| Crystal | Space group | Method | Result |
|---|---|---|---|
| CrMgTl2F6 | I4/mmm | r²SCAN+U | magnetic moment 0.40 μB per atom |
| Zn6LaCa2 | P6/mmm | r2SCAN meta-GGA | formation energy -0.32 eV per atom |
| CsAs2Te | P21/m | r²SCAN+rVV10 | mean Bader charge (Cs) 0.76 e; mean Bader charge (As) -0.07 e; mean Bader charge (Te) -0.62 e |
| ZnPt5Mg2B2 | P4/mbm | r2SCAN meta-GGA | width of hyperbolic range 0.00 eV; mean interband ε2 from 800 to 2500 nm 37 |
| U2Ga3Al | P63/mmc | r2SCAN meta-GGA | electrons per atom (filled shells, Ga 4p) 2.0; band centre from the Fermi level (filled shells, Ga 4p) -3.31 eV; electrons per atom (filled shells, Al 3p) 1.9; band centre from the Fermi level (filled shells, Al 3p) -3.86 eV |
| SrCu2SiSe4 | I222 | HSE06 hybrid DFT | computed band gap 1.31 eV |
| TaVRu2 | P4/mmm | r2SCAN meta-GGA | resistivity times mean free path along worst axis 10.9 ×10⁻¹⁶ Ω m² |
| RuCoNb | C2/m | r2SCAN meta-GGA | mean Bader basin volume (Nb) 12.9 Å³; mean Bader basin volume (Co) 12.5 Å³; mean Bader basin volume (Ru) 16.7 Å³ |
| (NH4)2MnCl4·2H2O | I-42m | r²SCAN+U+rVV10 | magnetic moment 0.00 μB per atom |
| CmIr3P | I4mm | r2SCAN meta-GGA | mean Bader charge (Cm) 1.59 e; mean Bader charge (Ir) -0.55 e; mean Bader charge (P) 0.07 e |
| PuBiCeO2 | I4mm | r2SCAN meta-GGA | magnetic moment 1.15 μB per atom |
| V2PdNiO8 | P-3m1 | r²SCAN+U | electron mass (in the ab plane) 5.2 m_e; electron mass (along c) 9.5 m_e |